{"formula": "hydroxylated anatase TiO2(001), with 4.7 terminal OH per nm²", "case": "C atom (in C12H21O2Ti; bonded to 3 H and C; one of 5 alike) of the adsorbed product of the step O-H* + Ti(C5Me5)(OMe)3 → O-Ti(C5Me5)(OMe)2* + MeOH, coverage 0.78 per nm²", "xc": "r2SCAN ΔSCF on r2SCAN+rVV10 geometries", "remark": "its lab check passed, but had no case like this; the real surface's full reconstruction is left out; the product may have lower forms", "C 1s BE (vs. E_vac of the adsorbate-free surface, one-point calibration to experiment) [eV]": 290.50}
{"formula": "amorphous Si3N4 with surface densities of 4.3 F per nm² and 4.3 NH per nm²", "case": "C atom (bonded to H and 2 C; one of 3 alike) of intact adsorbed pyridine, surface concentration Γ = 0.86 nm⁻²", "xc": "r2SCAN ΔSCF on r2SCAN+rVV10 geometries", "remark": "its lab check passed, but had no case like this; one small patch, and a learned potential made the glass; the surface is metastable, as it has a lower form; less sure, as electrons probably drifted into a level that the hole pulls down", "C 1s BE (vs. E_vac of the adsorbate-free surface, one-point calibration to experiment) [eV]": 291.20}
{"formula": "Cl:Si0.5Ge0.5(100)-(2×1) with both atoms of every dimer singly Cl-terminated", "case": "C atom (in C2H5; bonded to 3 H and C) of reacted GaEt3 (split into C4H10ClGa (with Cl from the slab, on Cl) and C2H5 (on Ge)), surface concentration Γ = 0.82 nm⁻²", "xc": "HSE06 ΔSCF on r2SCAN+rVV10 geometries", "remark": "its lab check passed, but had no case like this; one random arrangement of the alloy; other products may be lower", "C 1s BE (vs. E_vac of the adsorbate-free surface, one-point calibration to experiment) [eV]": 289.79}
{"formula": "(101) surface of α-cristobalite SiO2 with a single-silanol density of 4.9 nm⁻²", "case": "C atom (in C2H4Al; bonded to 2 H, C and Al; one of 2 alike) of the adsorbed product of the step O-AlEt2* → O-Al(CH2CH2)* + C2H6 (earlier: AlEt3 monomer binds at O-H and loses Et as C2H6), surface concentration Γ = 0.61 nm⁻²", "xc": "PBEsol ΔSCF on r2SCAN+rVV10 geometries", "remark": "its lab check passed, but had no case like this; the product may have lower forms", "C 1s BE (vs. E_vac of the adsorbate-free surface, one-point calibration to experiment) [eV]": 288.60}
{"formula": "amorphous Al2O3 with 7.2 OH per nm²", "case": "C atom (bonded to 3 H and C; one of 12 alike) of intact adsorbed Hf(OtBu)4, coverage 0.45 per nm²", "xc": "PBEsol ΔSCF on r2SCAN+rVV10 geometries", "remark": "its lab check passed, but had no case like this; one small patch, and a learned potential made the glass; the surface is metastable, as it has a lower form; partly dissociated, with a bond stretched by over 18%; a bond of the surface opens", "C 1s BE (vs. E_vac of the adsorbate-free surface, one-point calibration to experiment) [eV]": 289.51}
{"formula": "hydroxylated m-ZrO2(-111) at a bridging OH coverage of 4.5 nm⁻²", "case": "C atom (bonded to 2 H and 2 C; one of 2 alike) of intact adsorbed BuSH, surface concentration Γ = 0.75 nm⁻²", "xc": "PBEsol ΔSCF on r2SCAN+rVV10 geometries", "remark": "its lab check passed, but had no case like this; at best metastable, as a reacted form is lower; a bond of the surface opens", "C 1s BE (vs. E_vac of the adsorbate-free surface, one-point calibration to experiment) [eV]": 289.63}
{"formula": "Ir(111) surface with a 1/4 ML (2×2) oxygen overlayer in fcc hollow sites", "case": "C atom (bonded to H and 2 C; one of 2 alike) of intact adsorbed (1,3-cyclohexadiene)(methylcyclopentadienyl)iridium, surface concentration Γ = 0.98 nm⁻²", "xc": "RPBE ΔSCF on r2SCAN+rVV10 geometries", "remark": "its lab check passed, but had no case like this; partly dissociated, with a bond stretched by over 18%; a bond of the surface opens", "EB(C 1s) (EF = 0, calibrated to one experimental line) [eV]": 283.20}
{"formula": "bare Ru(0001) slab", "case": "C atom (bonded to 2 H, N and C; one of 6 alike) of intact adsorbed Ta(NtBu)(NEt2)3, surface concentration Γ = 0.63 nm⁻²", "xc": "r2SCAN ΔSCF on r2SCAN+rVV10 geometries", "remark": "its lab check passed, but had no case like this", "EB(C 1s) (EF = 0, calibrated to one experimental line) [eV]": 285.52}